First-principles data

Compound; Functional; Remark; Formation energy relative to CH₄(g) and H₂(g) [eV]
adsorbed CH₂CH on Al/Rh-terminated RhAl(110); optB88-vdW//rev-vdW-DF2; the same calculation in rev-vdW-DF2 missed its lab check; 2.09